At the LAK on r2SCAN geometries level, an O atom (bonded to 1 In and 3 Ga; 2.93 Å from the defect) at interstitial H (charge -1; as H on metal; nearest metals Ga at 1.5 Å, Zn at 2.5 Å, In at 2.6 Å, Zn at 2.9 Å and In at 3.3 Å) in amorphous InGaZnO4 (cooled at 270 K/ps) (remark: such values missed their lab check; a learned potential made the glass; usually not the lowest form at this charge) shows an electric quadrupole coupling constant C_Q of the O-17 nucleus of 2.12 MHz.